DFT results

TiO2 in the amorphous state, reaction Ti-O + NH3 → Ti-NH2 + H-O of one molecule with one Ti-O bond, one typical bond, r = 2.02 Å, θ(Ti–O–Ti) = 109°/129° to it, nearest neighbors of attacked Ti: 6 O, of leaving O: 3 Ti by rev-vdW-DF2 on r²SCAN+rVV10 geometries (remark: not checked against measurements; a learned potential made the glass; other bonds change too; the search is unsure in glasses with a metal) => energy of the unreacted molecule adjacent to the bond vs. the isolated molecule and guest-free glass 1.56 eV
dissociation of adsorbed Mo(NH2)Cl into adsorbed Mo(NH2) and Cl on Mo/N-terminated β-Mo2N(001) by harmonic transition-state theory on rev-vdW-DF2 (remark: this method missed its lab check on barriers) => log10(k_rev/s⁻¹) at 300 °C, per site at unit coverages 12.0